Simulation summary

MgZn3Se4 [I-42m], neutral Se vacancy, Se-rich
functional: r2SCANh
formation enthalpy: 4.10 eV